## CaRhAs in No. 62
r2SCAN meta-GGA results
volume: 18.7 Å^3/atom

## LuNiAl4 in Cmcm
r2SCAN meta-GGA results
volume: 16.5 Å^3/atom